Simulation summary

Within TM, a substitutional Al impurity at the Ge site (AlGe) (9-fold site) in calcium germanide Ca$_5$Ge$_3$ in I4/mcm, #140 (site fraction 1/12) is found to have a DOS near E$_F$ (about ±0.4 eV) of 0.479 states/eV per atom.
Within HSE06, Nb4CuNiAl6 in P2/m is found to have a DOS near E$_F$ (about ±0.4 eV) of 0.302 states/eV per atom.
Within r2SCAN+rVV10, Co substituting for Mn in Mn2IrN in P-6m2 (1 in 18) is found to have a DOS near E$_F$ (about ±0.4 eV) of 1.003 states/eV per atom.
Within LDA, a neutral C interstitial in Rh2PdSi2 in P4/mbm (30-atom cell) is found to have a DOS near E$_F$ (about ±0.4 eV) of 0.328 states/eV per atom.
Rh2Co5RuNi4 in Cm was studied in r2SCAN+rVV10, where its DOS near E$_F$ (about ±0.4 eV) equals 0.901 states/eV per atom, its spin polarisation in the vicinity of the Fermi level equals -49.13 % and its largest single-site spin moment (m$_{max}$) equals 2.077 μ_B.
A neutral N monovacancy (VN) in Hf$_3$C$_2$N in P-3m1, #164 (54 atoms/cell) was studied in r²SCAN, where its DOS near E$_F$ (about ±0.4 eV) equals 0.153 states/eV per atom.
the Ag-Ga compound Ag$_3$Ga$_2$ in R-3, #148 was studied in r²SCAN (remark: doubtful), where its DOS near E$_F$ (about ±0.4 eV) equals 0.244 states/eV per atom.
Within r2SCAN+rVV10, a neutral Pt-on-Zn antisite (PtZn) in Fe-Pt-Zn compound Fe$_2$Pt$_9$Zn in P4/mmm, #123 (48 atoms/cell) is found to have a DOS near E$_F$ (about ±0.4 eV) of 0.737 states/eV per atom, a spin polarisation in the vicinity of the Fermi level of -8.08 % and a largest single-site spin moment (m$_{max}$) of 3.579 μ_B.
Within SCAN, S substituting for Se in LaPd4Se2 in P42/mnm (1 in 8) is found to have a DOS near E$_F$ (about ±0.4 eV) of 0.467 states/eV per atom.
the sodium platinum oxide Na$_4$PtO$_4$ in I4/m, #87 was studied in r²SCAN (remark: doubtful: a missing or small moment may come from starting with too little spin, or none), where its DOS near E$_F$ (about ±0.4 eV) equals 0.740 states/eV per atom.
A neutral F monovacancy (VF) in francium mercury fluoride Fr$_2$HgF$_6$ in Fm-3m, #225 (36 atoms/cell) was studied in HSE06 (remark: doubtful: the average over energy may be far from the value at the Fermi level itself, and can even change the other way), where its DOS near E$_F$ (about ±0.4 eV) equals 0.543 states/eV per atom.
A substitutional Ga impurity at the Al site (GaAl) in Ru-Cu-Al compound RuCu$_3$Al$_4$ in P4/mmm, #123 (site fraction 1/16) was studied in r²SCAN, where its DOS near E$_F$ (about ±0.4 eV) equals 0.328 states/eV per atom.
A neutral N monovacancy (VN) (next to 4 Hf and 2 Sc) in scandium hafnium nitride ScHf$_3$N$_2$ in P-3m1, #164 (36 atoms/cell) was studied in PBEsol, where its DOS near E$_F$ (about ±0.4 eV) equals 0.705 states/eV per atom.
the Ti-Ni-Ag-Al compound Ti$_4$Ni$_5$Ag$_3$Al$_4$ in P-43m, #215 was studied in PBEsol, where its DOS near E$_F$ (about ±0.4 eV) equals 0.617 states/eV per atom and its ω$_{max}$(Γ) of the simulation cell equals 327.2 cm-1.
Within OFR2, the Mg-Sc-Au-Al compound Mg$_2$ScAu$_4$Al in R-3m, #166 is found to have a DOS near E$_F$ (about ±0.4 eV) of 0.375 states/eV per atom.
Within LDA, Fe substituting for Cr in CrAu5 in Cmmm (1 in 4) is found to have a DOS near E$_F$ (about ±0.4 eV) of 0.510 states/eV per atom, a cell spin magnetic moment of 1.175 μ_B and a largest single-site spin moment (m$_{max}$) of 3.637 μ_B.